Computed values

Within HSE06 hybrid DFT, an O atom (bonded to 1 Si at 1.58 Å and 1 In at 2.05 Å with an angle of 130°; 2.7 Å from the defect's centre; 1.7 Å into the amorphous SiO2 from the interface) at an O vacancy with added 2 F (charge 0; at the interface) in a stack of amorphous SiO2 on amorphous InGaZnO4 (model 2) (remark: one small model of the interface) is found to have an intrinsic-atomic-orbital (IAO) charge of O (ground state) of -0.93 e.

Within HSE06 hybrid DFT, an added O atom (bonded to 1 Si at 1.59 Å and 1 Ge at 1.87 Å with an angle of 123°; 0.3 Å into the Si0.75Ge0.25 from the Si0.75Ge0.25/SiO2 interface at the channel's upper face) at a Si dangling bond (backed by one Ge, one O and one Si) with added O (charge +1; 0.2 Å into the Si0.75Ge0.25 from the Si0.75Ge0.25/SiO2 interface at the channel's upper face) in a stack of HfO2/SiO2 on strained Si0.75Ge0.25(001) with the in-plane lattice constant of Si (remark: one small model of the interface; the alloy is an ordered stand-in; the defect has rebonded away from its first site) is found to have an intrinsic-atomic-orbital (IAO) charge of O (ground state) of -0.85 e.